| Formula | Symmetry | Case | Method | Remark | Net magnetic moment [μB/atom] |
|---|---|---|---|---|---|
| IrCo2Pt | P4/nmm | (100) surface, 3.7 Å film | r²SCAN | - | 1.35 |
| CaCu3Si3GeO12 | R-3 | - | B3LYP | - | 0.15 |
| inverse Heusler AlCoFe₂ | - | (110) surface, film 6.0 angstroms in thickness | HSE | - | 1.80 |
| Rb2VCl4Br2 | I4/mmm | - | HSE | - | 0.11 |
| CoNi | R-3m | (10-11) surface, 8.5 Å film | r²SCAN | - | 1.31 |
| Rh2Ni | Pmmn | (001) surface, 15.5 Å film | r²SCAN | - | 0.70 |
| manganese titanium selenide (Mn₂TiSe₄) | No. 8 | (010) surface, film 8.7 angstroms in thickness | GGA-PBEsol | - | 1.03 |
| FeCo₃Ni₂ intermetallic | No. 12 | (110) surface, film 9.6 angstroms in thickness | r²SCAN | - | 1.62 |
| V₅MnRu₆ intermetallic | No. 65 | - | r²SCAN | not the ground state | 0.55 |
| cotunnite-type manganese(II) fluoride | No. 62 | (001) surface, film 13.7 angstroms in thickness | HSE | not the ground state | 1.67 |
| sodium strontium cobalt oxide (Na₂SrCoO₄) | No. 82 | (100) surface, film 8.5 angstroms in thickness | r²SCAN | - | 0.38 |
| RuNi₂Cu intermetallic | No. 160 | - | r2SCAN+rVV10 | doubtful | 0.36 |